[rev-vdW-DF2] Se2 Te6 Ti3 W1 (space group P3m1), lattice fixed to that of WMo3Se2Te6: density of electronic states g(E) within roughly 0.4 eV on either side of the Fermi level = 0.718 states/eV per atom
[PBEsol+D3(BJ)] AlBP2 (space group P-6m2), at 4.5 GPa: density of electronic states g(E) within roughly 0.4 eV on either side of the Fermi level = 0.282 states/eV per atom
[DFT-LDA] manganese iron telluride Mn2FeTe3 (space group R32), -2.25% (0001) biaxial strain, out-of-plane dimension fixed: density of electronic states g(E) within roughly 0.4 eV on either side of the Fermi level = 1.171 states/eV per atom, electron spin polarization in an energy window around E_F = -43.36 %, highest spin moment of any atom = 3.267 Bohr magnetons
[DFT-LDA] molybdenum selenide MoSe2 (space group Pa-3), pressurized to 1.5 GPa: density of electronic states g(E) within roughly 0.4 eV on either side of the Fermi level = 0.806 states/eV per atom, electron spin polarization in an energy window around E_F = -7.29 %, highest spin moment of any atom = 1.725 Bohr magnetons
[r2SCAN+D3(BJ)] intermetallic Ag3Cu9Sn4 (space group Pm) (remark: doubtful): density of electronic states g(E) within roughly 0.4 eV on either side of the Fermi level = 0.239 states/eV per atom
[DFT-LDA] chromium antimonide CrSb (space group Cmcm): density of electronic states g(E) within roughly 0.4 eV on either side of the Fermi level = 0.624 states/eV per atom, electron spin polarization in an energy window around E_F = 26.76 %, highest spin moment of any atom = 2.575 Bohr magnetons; vs experiment: CrSb (P63/mmc): ordered moment = 2.84 μB (for Cr, 290 K)
[r2SCAN meta-GGA] scandium cobalt germanide Sc4Co7Ge6 (space group Im-3m), under uniaxial strain of +1.6% in the [111] direction: density of electronic states g(E) within roughly 0.4 eV on either side of the Fermi level = 0.552 states/eV per atom, strain energy = 2.897 meV atom⁻¹, uniaxial stress (tension positive) = 4.137 GPa
[DFT (PBEsol)] Ta3VSe10 (space group Cm), +1% biaxial strain in the (001) plane: density of electronic states g(E) within roughly 0.4 eV on either side of the Fermi level = 0.504 states/eV per atom, strain energy = 1.045 meV atom⁻¹, mean biaxial stress (tension positive) = 0.674 GPa
[PBE+D3(BJ)] C1 Si2 Sn1 Te8 (space group P3m1): density of electronic states g(E) within roughly 0.4 eV on either side of the Fermi level = 0.725 states/eV per atom
[DFT (PBE)] Mn2AuZn (space group P4/mmm): density of electronic states g(E) within roughly 0.4 eV on either side of the Fermi level = 0.658 states/eV per atom, highest spin moment of any atom = 3.349 Bohr magnetons
[RPBE] HfTaC2 (space group C2/m), C2/m order: density of electronic states g(E) within roughly 0.4 eV on either side of the Fermi level = 0.258 states/eV per atom
[rev-vdW-DF2] Cd1 Ge2 Se4 Zn1 (space group P4mm), pressurized to 3 GPa: density of electronic states g(E) within roughly 0.4 eV on either side of the Fermi level = 0.317 states/eV per atom
[PBE+rVV10L] intermetallic WMoAl10 (space group P312), +1.12% shear deformation between [11-20] and [1-100]: density of electronic states g(E) within roughly 0.4 eV on either side of the Fermi level = 0.182 states/eV per atom
[PW91] titanium vanadium silicide Ti3V2Si3 (space group P63/mcm), under biaxial strain of +3% in the (10-10) plane: density of electronic states g(E) within roughly 0.4 eV on either side of the Fermi level = 0.716 states/eV per atom
[DFT (PBE)] CoCu3Al8 (space group C2), +1.5% biaxial strain in the (001) plane: density of electronic states g(E) within roughly 0.4 eV on either side of the Fermi level = 0.397 states/eV per atom
[r2SCAN meta-GGA] tantalum niobium bismuth oxide Ta2NbBiO10 (space group Pm) (remark: doubtful): density of electronic states g(E) within roughly 0.4 eV on either side of the Fermi level = 0.112 states/eV per atom
[DFT (PBE)] tin germanide Sn5Ge (space group Cm), +3.6% (010) biaxial strain, out-of-plane dimension fixed: density of electronic states g(E) within roughly 0.4 eV on either side of the Fermi level = 0.161 states/eV per atom, strain energy = 21.95 meV atom⁻¹, mean biaxial stress (tension positive) = 2.553 GPa
[DFT (PBEsol)] Mn3Co2NiSi6 (space group Cmmm): density of electronic states g(E) within roughly 0.4 eV on either side of the Fermi level = 0.663 states/eV per atom, electron spin polarization in an energy window around E_F = 25.98 %, highest spin moment of any atom = 1.230 Bohr magnetons
[r2SCAN+rVV10] niobium tungsten molybdenum sulfide NbW2MoS8 (space group P3m1): density of electronic states g(E) within roughly 0.4 eV on either side of the Fermi level = 0.182 states/eV per atom
[DFT (PBEsol)] intermetallic AuCuAl4 (space group Cccm): density of electronic states g(E) within roughly 0.4 eV on either side of the Fermi level = 0.351 states/eV per atom
[DFT (PBEsol)] zirconium niobium silicide ZrNbSi2 (space group Pm): density of electronic states g(E) within roughly 0.4 eV on either side of the Fermi level = 0.466 states/eV per atom
[DFT-LDA] TiSn3S4Se4 (space group C2/m), +3% biaxial strain in the (010) plane, other dimensions held: density of electronic states g(E) within roughly 0.4 eV on either side of the Fermi level = 0.352 states/eV per atom, strain energy = 11.55 meV atom⁻¹, mean biaxial stress (tension positive) = 2.456 GPa
[DFT (PBE)] indium scandium aluminum antimonide InSc4AlSb6 (space group Cm), lattice fixed to that of InGa4AlSb6: density of electronic states g(E) within roughly 0.4 eV on either side of the Fermi level = 0.502 states/eV per atom
[DFT (PBEsol)] hafnium vanadium carbide Hf2VC3 (space group C2/m): density of electronic states g(E) within roughly 0.4 eV on either side of the Fermi level = 0.341 states/eV per atom, total-energy difference E − E(ordered P2/m) = -46.86 meV atom⁻¹
[DFT-LDA] intermetallic Al12PbSn (space group P4/mmm), pressurized to 6 GPa (remark: doubtful): density of electronic states g(E) within roughly 0.4 eV on either side of the Fermi level = 0.578 states/eV per atom
[DFT (PBEsol)] titanium tantalum oxide TiTa3O8 (space group P2/m): density of electronic states g(E) within roughly 0.4 eV on either side of the Fermi level = 0.442 states/eV per atom, electron spin polarization in an energy window around E_F = 13.06 %, highest spin moment of any atom = 0.354 Bohr magnetons
[RPBE] C14 Laves phase NbFe2, under biaxial strain of +1% in the (0001) plane: density of electronic states g(E) within roughly 0.4 eV on either side of the Fermi level = 1.295 states/eV per atom, electron spin polarization in an energy window around E_F = -4.44 %, highest spin moment of any atom = 1.763 Bohr magnetons
[BLYP] intermetallic Ru3RhCo2Al6 (space group Cmmm), under biaxial strain of +0.8% in the (001) plane: density of electronic states g(E) within roughly 0.4 eV on either side of the Fermi level = 0.574 states/eV per atom
[DFT (PBEsol)] C5 Ge2 Nb3 Si4 (space group Cm): density of electronic states g(E) within roughly 0.4 eV on either side of the Fermi level = 0.296 states/eV per atom
[r2SCAN meta-GGA] intermetallic Li13Sn5 (space group P-3m1), +1.6% [1-100] uniaxial strain, lateral dimensions fixed: density of electronic states g(E) within roughly 0.4 eV on either side of the Fermi level = 0.179 states/eV per atom, strain energy = 1.127 meV atom⁻¹, uniaxial stress (tension positive) = 1.226 GPa
[DFT (PBE)] titanium tantalum niobium oxide Ti2TaNbO8 (space group Pm) (remark: doubtful): density of electronic states g(E) within roughly 0.4 eV on either side of the Fermi level = 0.458 states/eV per atom
[DFT (PBEsol)] intermetallic PdNiAuZn (space group P4222): density of electronic states g(E) within roughly 0.4 eV on either side of the Fermi level = 0.684 states/eV per atom, total-energy difference E − E(ordered F-43m) = 9.190 meV atom⁻¹